1. h-BN in P63/mmc, C on B's site next to N on B's site, at the measured lattice, charge 0, spin 1/2, about C1 symmetry, nucleus: B with 3 N at 1.43 to 1.44 Å, 2.42 Å from the atom with the most spin, the lower in isotropic coupling's size of 2 such: DFT-HSE06 (remark: in a test radical the isotropic part was over 25% off the all-electron value) isotropic ¹¹B hyperfine coupling a 14.7 MHz, axial ¹¹B hyperfine coupling b (A∥ = a + 2b) 2.30 MHz